First-principles data

MgTiIrAl (F-43m, #216)
functional: N12
average electron effective mass: 0.88 m₀

ZrPt2Se6 (C2/m, #12), +2.4% biaxial strain in (001), no Poisson relaxation
functional: rev-vdW-DF2
remark: doubtful: the gap is so narrow that the bands may be inverted
average electron effective mass: 0.54 m₀

C4H4Cl2 (P-1, #2), at a pressure of 4.5 GPa
functional: TASK
average electron effective mass: 0.86 m₀

ZrP2O6H2 (P-3m1, #164), (0001)-plane biaxial strain: +0.8%
functional: r2SCAN+D3(BJ)
average electron effective mass: 1.00 m₀

Hf2SnSiO8 (P2/m, #10)
functional: DFT-PBEsol
average electron effective mass: 0.45 m₀

CsNaInBi (R3m, #160)
functional: DFT-PBEsol
average electron effective mass: 0.34 m₀

C10H6P4O4 (Fmmm, #69)
functional: HSE06+D3(BJ)
average electron effective mass: 0.21 m₀

Ga2Al2PAs3 (P3m1, #156)
functional: DFT-r2SCAN
average electron effective mass: 0.33 m₀